Calculated properties

KTl in P63/mmc was studied in r²SCAN, where its volume equals 39.1 Å³/atom.